Simulation summary

| crystal | symmetry | method | energy relative to the I41/a phase [meV per atom] |
|---|---|---|---|
| hafnium zirconate | R-3m, No. 166 | r2SCAN | 30.86 |